Computed values

formula, space group, case, functional, remark, result
gas-phase dissociation tBuNHNH2 → (CH3)3CNNH2 + H, -, parent molecule: tert-butylhydrazine, B2GP-PLYP-D3(BJ)//ωB97X-D3(BJ), not checked against measurements, dissociation energy at 0 K 3.30 eV
gas-phase reaction SiHBr3 → SiBr2 + HBr, -, -, optB88-vdW//PBE0-D3(BJ), the same calculation in ωB97M-V missed its lab check on main-group barriers, activation enthalpy at 298 K (one step) 208.3 kJ mol⁻¹
SiO2 in non-crystalline form, -, "reaction Si-O + H2S → Si-SH + H-O of one molecule with one Si-O bond, in the transition-state structure for one 1.64 Å bond of the attacked SiO4 unit, selected for a low-energy TS, the leaving O bridging 2 Si at an angle of 128°", r2SCAN+rVV10, a learned potential made the glass, imaginary normal-mode frequency with the remainder of the glass matrix immobilized 361 cm^-1; Si···O separation of the attacked centre and the leaving atom 1.86 Å; Si–S distance (attacked atom to the molecule's S) 2.47 Å; r(S_mol···H_transferred) 1.72 Å; r(leaving O···transferred H) 1.13 Å
the reaction BC* → B* + C* on Rh(111), -, -, harmonic transition-state theory on rev-vdW-DF2, this method missed its lab check on barriers, "base-10 logarithm of the forward reaction rate constant in s⁻¹ at 200 °C 4.3; base-10 logarithm of the forward reaction rate constant in s⁻¹ at 300 °C 5.8; base-10 logarithm of the forward reaction rate constant in s⁻¹ at 400 °C 6.9; 300 °C reverse rate constant per site at unit coverages, log10(k/s⁻¹) 3.3"
wurtzite GaN, P63mc, "F on N's site next to O on N's site, in its lowest form at each charge", DFT-HSE06, the pair may not be bound; not checked against measurements, "defect relaxation volume in charge state +3 at E_F = E_VBM 9.1 Å³; relaxation volume for q = +3, E_F at the CBM 27.4 Å³; sensitivity of the defect formation energy to biaxial tensile strain in the (001) plane, charge state +3, electron chemical potential at the VBM -255 meV/%; dE_f/dε for uniaxial stress ∥ [100] (ε > 0 in tension, q = +3, E_F = E_VBM, min. over orientations) -90 meV/%; strain coefficient of the formation energy (tension positive) for uniaxial loading along [100] with free lateral relaxation, most positive over orientations, charge +3, Fermi level at E_V -84 meV/%"
Cr + Lu system (two neutral atoms in free space), -, "lowest state found, impact parameter b = 0, vs. E_cm", scalar-relativistic r2SCAN, not checked against measurements, internuclear separation at closest approach for E = 1 eV 1.884 Å; internuclear separation at closest approach for E = 3 eV 1.705 Å; internuclear separation at closest approach for E = 10 eV 1.496 Å; internuclear separation at closest approach for E = 30 eV 1.279 Å; internuclear separation at closest approach for E = 100 eV 1.036 Å; internuclear separation at closest approach for E = 300 eV 0.830 Å
amorphous Al2O3 with 7.2 OH per nm², -, "reaction O-H* + MoCl5 → O-MoCl4* + HCl at a full inhibitor layer of bis(dimethylamino)dimethylsilane (bound by SiMe2(NMe2)2 + H* → SiC4H12N* + C2H7N; 1.8 per nm²), 1.11 nm² cell", rev-vdW-DF2//r2SCAN+rVV10, not checked against measurements; one patch of a glass that a learned potential made; the slab has a lower form; the top may be a constrained point on the way into the layer, "E_TS − E(separated reactants) -0.27 eV; shift of the transition-state energy by the inhibitor, inhibited less uninhibited surface, each at its best site 0.74 eV"
gaseous Fe(CO)⁻, -, "quartet, anion of: carbonyliron", r2SCAN-D4//ωB97X-D3(BJ), "the doublet is spin-contaminated, so the true gap may differ much", electronic energy of the doublet relative to the quartet 0.28 eV
clean Pd(111), -, "O atom (in ClMoO2; bonded to Mo) of the adsorbed product of the step MoO2Cl2 → MoO2Cl* + Cl*, coverage 0.95 × 10¹⁴ cm⁻²", r2SCAN ΔSCF on r2SCAN+rVV10 geometries, not checked against measurements; the product may have lower forms, "chemical shift of the oxygen 1s binding energy relative to oxygen bonded to molybdenum in MoO2Cl2 vapour, corrected by adding the work function of the adsorbate-free surface -3.60 eV; O 1s initial-state shift vs. Mo-bound O in MoO2Cl2(g), adsorbate-free surface work function added -0.79 eV; O 1s BE shift due to final-state effects, referenced to O bound to Mo in MoO2Cl2 vapor (WF of the adsorbate-free surface added to the BE) -2.81 eV"
dissociation of Mo(NH3)F4* into MoF4* and NH3* on Mo/N-terminated β-Mo2N(001), -, -, rev-vdW-DF2, "the barrier may be too low, as DFT didn't follow the whole path", "breaking Mo-N bond distance at the TS 2.86 Å; ν‡ (magnitude of the imaginary frequency, fixed slab) 47 cm^-1; net adsorbate charge at the transition state from Bader analysis -1.06 e; ΔZPE‡ (forward) -0.02 eV"
ThCr2Si2-type BaRh2As2, -, r2SCAN-relaxed structure, DFT-r2SCAN, -, ρλ along the a axis at constant λ 13.6 ×10⁻¹⁶ Ω m²; ρλ along the c axis at constant λ 17.3 ×10⁻¹⁶ Ω m²; resistivity-mean free path product ρλ in the constant-λ approximation (from the orientationally averaged conductivity) 14.6 ×10⁻¹⁶ Ω m²
V_O defect decorated with H and F in the vicinity of the a-SiO2-on-a-InGaZnO4 interface (structural model 2), -, "5.7 Å deep in a-SiO2, measured from interface 1", DFT-r2SCAN, one site in one model; shallow levels aren't counted, lowest-formation-energy charge state across the whole amorphous InGaZnO4 band gap 0.00 e